Task: estimate the ωB97M-V//ωB97X-D3(BJ) result for the unimolecular decomposition HfCl3(NiPr2)⁻ → Cl + HfCl2(NiPr2)⁻ in vacuum (remark: not checked against measurements).
Answer: dissociation energy at 0 K 5.21 eV